First-principles data

Within HISS, monoclinic Ag2PdAu9 [C2/m] is found to have a density of states within about 0.4 eV of the Fermi level of 0.238 states/eV per atom. orthorhombic NiPtSi4 [P2_12_12] (on the lattice of NiPtGe4) was studied in DFT (r2SCAN), where its density of states within about 0.4 eV of the Fermi level equals 0.377 states/eV per atom. Within DFT-PBEsol, Mg4Pd3Cu [Fmmm] is found to have a density of states within about 0.4 eV of the Fermi level of 0.352 states/eV per atom. cubic MoAl12 [Im-3] was studied in DFT (r2SCAN), where its density of states within about 0.4 eV of the Fermi level equals 0.314 states/eV per atom. Within vdW-DF2, rhombohedral YZrTiNi9 [R3m] is found to have a density of states within about 0.4 eV of the Fermi level of 1.086 states/eV per atom. rhombohedral Fe3Zn [R-3m] (spins ferromagnetic) was studied in WC, where its density of states within about 0.4 eV of the Fermi level equals 0.957 states/eV per atom, its spin polarisation near the Fermi level equals -53.12 % and its largest spin moment on one atom equals 2.599 μB. Within DFT-PBEsol, trigonal Ni2Pd4Cu3In3 [P3m1] (at 6 GPa) (remark: doubtful: the average over energy may be far from the value at the Fermi level itself, and can even change the other way) is found to have a density of states within about 0.4 eV of the Fermi level of 0.523 states/eV per atom. orthorhombic PbSi5 [Fmm2] (-1% uniaxial strain along [100]) was studied in DFT-PBEsol, where its density of states within about 0.4 eV of the Fermi level equals 0.152 states/eV per atom, its energy relative to the unstrained cell equals 0.768 meV/atom and its uniaxial stress, positive in tension equals -0.902 GPa.